## wurtzite indium monophosphide (P6$_{3}$mc), (10$\bar{1}$0) facet, 14.2-Å-thick slab
PBE results
remark: doubtful: it includes the strain energy of another functional's geometry
specific surface energy: 0.54 J/m2
measured: InP (F-43m): surface energy = 0.86 J/m² ((110) face, fracture surface energy)

## Cd$_{2}$Zn$_{3}$Se$_{4}$Te (Imm2), (100) facet, 6.3-Å-thick slab
LAK results
remark: doubtful: it includes the strain energy of another functional's geometry
specific surface energy: 0.40 J/m2

## alpha-Sr$_{2}$CrO$_{4}$ (I4/mmm), (001) facet, 12.7-Å-thick slab
PBEsol results
remark: doubtful: it includes the strain energy of another functional's geometry
specific surface energy: 0.66 J/m2

## CaSr$_{3}$ (Pm$\bar{3}$m), (111) facet, 6.8-Å-thick slab
SevenNet-l3i5 (machine-learned potential) results
specific surface energy: 0.11 J/m2